keatite (SiO2), As atom occupying a Si lattice site (site 1 of 2), 1/12 substitution
functional: DD-PBE0
remark: doubtful
calculated largest spacing between adjacent energy levels near the Fermi level: 5.257 eV
observed: undoped SiO2 (quartz, P3121): band gap = 9.0 eV (approximate)

SnCu5(100) surface (Cmmm), 3.8 Å thin film
functional: DFT-r2SCAN
surface energy σ: 1.27 J/m^2

Pt4SSe5Te2 (P1), neutral Se-on-Pt antisite defect (site 4 of 4), 24-atom host supercell
functional: r2SCAN+rVV10
density of states within about 0.4 eV of the Fermi energy: 0.260 states/eV per atom

CuCoF6 (R-3), Ni atom occupying a Co lattice site, 1/4 substitution
functional: DFT-PBEsol
remark: doubtful
density of states within about 0.4 eV of the Fermi energy: 0.601 states/eV per atom
DOS spin polarization near E_F: -32.63 %
total spin magnetic moment of the cell: 5.832 Bohr magnetons
largest local magnetic moment (spin contribution): 2.541 Bohr magnetons

CsRbTlSb (Imm2), (010) surface, 6.2 Å film
functional: DFT-HSE06
surface energy σ: 0.11 J/m^2

BaHCl2 (P2/m)
functional: DFT-PBEsol
modulus of rigidity (Hill average): 12.64 GPa
polycrystalline Young's modulus (Hill): 33.73 GPa
maximum phonon frequency at Γ (simulation cell): 4123 cm⁻¹
isotropic Poisson ratio (VRH): 0.334
speed of sound (longitudinal, polycrystalline): 3.732 km s⁻¹
transverse elastic wave velocity in the polycrystal: 1.863 km s⁻¹

Rh3W(001) surface (Pmmn), 14.2 Å thin film
functional: TM
remark: doubtful: it includes the strain energy of another functional's geometry
surface energy σ: 3.03 J/m^2

Ir2Co2PtAl5 (P-1)
functional: MS-B86bl
density of states within about 0.4 eV of the Fermi energy: 0.355 states/eV per atom

chalcopyrite ZnGeAs2, Ta atom occupying a Ge lattice site, with 6.25% tantalum
functional: r2SCAN+D3(BJ)-ATM
total spin magnetic moment of the cell: 1 Bohr magnetons
largest local magnetic moment (spin contribution): 0.511 Bohr magnetons

PdCo4Zr (F-43m), neutral C interstitial defect, 24-atom host supercell
functional: DFT-r2SCAN
density of states within about 0.4 eV of the Fermi energy: 0.864 states/eV per atom
DOS spin polarization near E_F: -52.99 %
total spin magnetic moment of the cell: 24.71 Bohr magnetons
largest local magnetic moment (spin contribution): 1.921 Bohr magnetons

InSbO3 (R3m)
functional: MACE-MPA-0 (machine-learned potential)
elastic stiffness coefficient c44: 8.72 GPa
isotropic Poisson ratio (VRH): 0.389
speed of sound (longitudinal, polycrystalline): 3.834 km s⁻¹
transverse elastic wave velocity in the polycrystal: 1.636 km s⁻¹
Debye temperature from elastic wave velocities: 216.0 K

RbCd4P2Bi (C2/m)
functional: PET-OMAD-S (machine-learned potential)
cell volume per atom: 27.3 Å^3/atom

Pt5Co3 (P4/mmm)
functional: MEAM (force field)
modulus of rigidity (Hill average): 80.73 GPa
polycrystalline Young's modulus (Hill): 217.9 GPa
elastic stiffness coefficient c11: 370.9 GPa
elastic stiffness coefficient c12: 197.4 GPa
elastic stiffness coefficient c13: 195.8 GPa
elastic stiffness coefficient c33: 280.4 GPa

SnS2, O atom occupying a S lattice site in a sheet, 1/24 substitution
functional: DFT-r2SCAN
unit-cell parameter a: 3.646 Å
z_max − z_min of the atomic positions: 3.056 Å
⟨d_NN⟩ (dopant site, 3-fold coordination): 2.158 Å
relative change in area per atom: -1.238 %

CuLa2LiO2S2 (P-4m2), neutral vacant Cu site, 32-atom host supercell
functional: DSH
remark: doubtful
total spin magnetic moment of the cell: 0.250 Bohr magnetons
largest local magnetic moment (spin contribution): 0.026 Bohr magnetons

CuMg2 (Fddd)
functional: DFT-PBEsol
calculated band gap: 0.00 eV
observed: band gap = 0 eV (metallic, no gap)